Simulation summary

Compound  System  Theory  Shortest H–Si distance between the molecule and the surface (H in the molecule, Si in the surface) [Å]  net QTAIM (Bader) charge of the adsorbed species [e]
β-Si3N4(0001) with 6.0 Si-H and 6.0 NH per nm²  (cyclopentadienyl)tris(dimethylamido)hafnium adsorbed, 1.50 nm² cell  r2SCAN+rVV10  2.87  0.00